Computed values

| Crystal | Space group | Functional | Result |
|---|---|---|---|
| Ca3SrS4 | P4/mmm | DFT-r2SCAN | mean Bader basin volume V_Bader of Sr 17.7 Å3; mean Bader basin volume V_Bader of Ca 13.7 Å3; mean Bader basin volume V_Bader of S 33.9 Å3 |
| K2UO2(C2O4)(SO4)·3H2O | P-1 | r2SCAN+U | theoretical minimum direct energy gap 2.30 eV; theoretical band gap including spin-orbit coupling 2.01 eV; theoretical min. direct gap (incl. SOC) 2.03 eV |
| PuThBr5 | P21/m | r2SCAN+rVV10 | enthalpy of formation -1.82 eV/atom |
| PdAuZn2 | P4/mmm | DFT-r2SCAN | density of states at the Fermi level with spin-orbit coupling 0.32 per eV per atom |
| Gd-211 (CuGd2BaO5) | - | r2SCAN+U | electric field gradient Vzz at Ba 11.3 ×10²¹ V/m²; electric field gradient asymmetry η at the barium nucleus 0.12; Ba NQCC (absolute value) 64.5 MHz; highest ν_NQR(Ba) 32.3 MHz; electric field gradient Vzz at Cu -13.5 ×10²¹ V/m²; electric field gradient asymmetry η at the copper nucleus 0.01 |
| Cs3NaPt2(CN)8·3H2O | C2/c | r2SCAN+rVV10 | number of 2p electrons per oxygen atom in filled states 5.0; occupied O 2p band center relative to the valence band maximum -4.16 eV; number of 2p electrons per nitrogen atom in filled states 3.6; occupied N 2p band center relative to the valence band maximum -3.13 eV; number of 1s electrons per hydrogen atom in filled states 0.4; occupied H 1s band center relative to the valence band maximum -7.49 eV |
| RuNbSi | Pnma | DFT-r2SCAN | elastic stiffness C44 122 GPa; elastic stiffness C55 121 GPa; elastic stiffness C66 117 GPa |
| Ta2Nb3C4 | C2/m | DFT-r2SCAN | unscreened Drude ħω_p 3.91 eV; smallest principal Drude plasma energy ħω_p 3.38 eV; first (lowest) plasmon energy 23.23 eV; fraction of incident sunlight absorbed by an opaque specimen 42 %; luminous transmittance of a 10 nm thick film 22 %; spectral extent of optical hyperbolicity 0.00 eV |